Calculated properties

| compound | symmetry | system | theory | remark | result |
|---|---|---|---|---|---|
| baddeleyite-type HfO2 | - | (Si_Hf–Sn_Hf) defect complex, in its lowest form at each charge | r2SCAN meta-GGA | the supercell may bias an open shell's anisotropy; not checked against measurements | change in formation energy per unit tensile biaxial strain in the (001) plane for charge state +1 with the Fermi level at the valence band maximum 126 meV/%; rate of change of formation energy with axial tensile strain, stress applied along [100] only, charge +1, electron chemical potential at the valence band maximum 49 meV/% |
| monoclinic ZrO2 | - | (Ga_Zr–V_O) defect complex, charge -2, spin 1/2, on the O site with 3 Zr at a mean 2.09 Å, about C1 symmetry, nucleus: O with 4 Zr at 2.15 to 2.27 Å, 3.98 Å from the atom with the most spin | r²SCAN on HSE06 geometries | in a test radical the isotropic part was over 25% off the all-electron value | isotropic part of the ¹⁷O hyperfine tensor -3.81 MHz; ¹⁷O dipolar hyperfine coupling T (A∥ = a_iso + 2T) -2.66 MHz |
| interstitial O at the coincidence interface of tetragonal MoSi2(110) with O-terminated α-quartz SiO2(0001) | - | one solute atom per 1.59 nm², matched at 9:7 surface cells, rotated by 19°, SiO2 strained by 4.4% and 4% | r2SCAN meta-GGA | not checked against measurements; an idealized interface, with no sites tried inside the SiO2; the partner has distorted; the fracture surfaces are metastable; the conductor would break within itself first; the bare oxygen-rich face may have a lower form | bulk-to-free-surface segregation energy of an interstitial solute, bulk MoSi2 to MoSi2 fracture surface (negative ⇒ segregation favoured) -4.75 eV |
| amorphous In-Zn oxide (In:Zn = 1:3) | - | Zn atom (bonded to 4 O; 3.43 Å from the defect) at an O vacancy holding one H (charge -1; as H on metal; the missing O was bonded to 2 In and 2 Zn; nearest metals Zn at 1.9 Å, In at 1.9 Å, Zn at 2.1 Å, In at 2.4 Å and Zn at 2.7 Å) | r2SCAN meta-GGA | not checked against measurements; a learned potential made the glass; it may ionize in a larger cell; metals trap two of the electrons, and in HSE06 such forms are almost never as stable as charge +1; without the cell's charged background, about 0.2 eV higher per unit of positive charge; with the core hole its sign may differ | Zn 1s XPS binding energy shift (initial-state approximation) referenced to the mean of all Zn sites in the defect-free film 0.05 eV; change in the atom's initial-state Zn 1s binding energy on introducing the defect -0.04 eV |
| RuTi intermetallic | #221 | bound F–vacancy pair, with the vacancy on the Ti site,, F next to 1 Ru and 4 Ti, one Ru atom moved from its own site to a site of Ti, including the vacancy's formation, F taken from HF with release of H2, removed Ti referred to the pure element | RPBE on rescaled r²SCAN geometries | not checked against measurements | E_sol (no ZPE) 5.03 eV; ZPE-corrected solution energy (ZPE from r2SCAN) 4.97 eV |
| Pca2₁ Hf0.75Zr0.25O2 with an uncompensated oxygen-vacancy concentration of 6.25% of the O sublattice | - | stress-free, one quasi-random Hf24Zr8O60 cell, uniform polarization reversal with the polar and spacer layers swapping roles | r2SCAN meta-GGA | not checked against measurements; an electronic state is unsure | ΔE between final and initial polarization states, E_final − E_initial, with dopants kept on their original sites 21.0 meV per formula unit |
| nitrided SiO2 film on the polar 4H-SiC surfaces | - | O atom (bonded to 2 Si at 1.60 to 1.69 Å with an angle of 115°; 2.3 Å from the defect's centre; 2.8 Å into the amorphous SiO2 from the interface at the Si face (0001) of 4H-SiC) at interstitial H (charge -1; 3.1 Å into the amorphous SiO2 from the interface at the Si face (0001) of 4H-SiC) in a stack | r²SCAN ΔSCF on HSE06 geometries | atoms' shifts narrowly missed their lab check; one small model of the interface | ΔBE (O 1s, same atom, with defect minus without) -1.91 eV |
| isolated Ni adatom at the B-type step (triangular microfacet) on Co(0001) | - | - | r²SCAN+rVV10 | this method missed its lab check on barriers | upper-terrace surface diffusion activation energy, hop mechanism 0.030 eV; hop barrier for an adatom attached at the step's foot, moving along the step 0.308 eV; step-descent barrier by hopping, from the upper step edge 0.659 eV; Ehrlich–Schwoebel barrier for hopping (step-descent saddle energy minus terrace saddle energy) 0.653 eV; downhill exchange barrier at the step, from the upper edge 0.053 eV; ESB for descent by exchange (descent transition state relative to terrace transition state) 0.046 eV |
| uncovered (0001) face of ruthenium | - | band of the antisymmetric deformation of CH3 bonded to three Ru (the lower in wavenumber of 2 such; one mode per cell) at the reacting site before the step Me* + H* → CH4 (earlier: CH4 dissociates at a bond to H), 1.0 nm² cell | rev-vdW-DF2 | not checked against measurements | surface-normal component of the infrared intensity per cell 0.1 km/mol |
| substitutional Ru on the Al site at the Al3Sc(111)/Ti(0001) coincidence interface | - | one solute atom per 0.87 nm², matched at 1:4 surface cells, rotated by 0°, Ti strained by -1.6% and -1.6% | DFT (PBEsol) | not checked against measurements; an idealized interface, with no sites tried inside the Ti | E_seg at the most stable segregation site, relative to a substitutional site in bulk Al3Sc (negative if bound) 0.22 eV |
| pristine AlN(10-10) | - | C atom (in C12H10Co2O6; bonded to O, C and 2 Co) of reacted dicobalt hexacarbonyl tert-butylacetylene (rearranged), coverage 0.59 per nm² | r²SCAN on r²SCAN+rVV10 geometries | other products may be lower | C Bader charge (ground state) 0.43 e |
| bare monoclinic WO3(001) | - | etch step *W + *OH + HBr(g) → *W-Br + H2O(g) (HBr turning OH into H2O; once the site has reacted with 1 HBr), 1.08 nm² cell | r²SCAN+rVV10 | not checked against measurements; a better way to the gas may need less; a higher saddle may lie on the way; no saddle was found | overall barrier height with desorption, max(E_j − E_i) for state j after state i 1.22 eV |
| a regular Si-Si bond with added OH near the interface of Si4O5N2 on Si(001) | - | 1.0 Å into the Si from interface 1 | HSE06 hybrid DFT | one site in one model; a metastable level; a lower structure may be missing; its rebonding leaves an atom further out short of a bond; the defect moves or rebonds away from this site; this method missed its lab check | defect level (0/-1) above E_V of silicon 0.25 eV |
| α-cristobalite SiO2(101) with 4.9 single silanols per nm² | - | reaction O-AlMeCl* + N2H4 → O-AlCl(NHNH2)* + CH4 (co-reactant's ligand exchange; following O-H* + AlMe2Cl → O-AlMeCl* + CH4; the grafted Al is bonded to one O and one OH of the surface), 1.63 nm² cell | r²SCAN+rVV10 | - | ZPE correction to the activation energy relative to the adsorbed state -0.10 eV; ΔZPE‡ relative to the separated reactants -0.02 eV; zero-point energy correction to the reaction energy (separated reactants to separated products) -0.03 eV |
| Si_ad on NiAl(100) (Al termination) | - | 1.5 Si atoms/nm², most stable site | rev-vdW-DF2 | - | lowest of the three Si normal-mode frequencies in a rigid host 236 cm^-1; middle of the three vibrational frequencies of Si (host atoms fixed) 236 cm^-1; wavenumber ν̃ of the highest of three localised silicon vibrations in a static lattice 256 cm^-1 |
| gaseous WO(OH)F3 | - | - | ωB97X-D3(BJ) | - | electric dipole magnitude 2.34 D |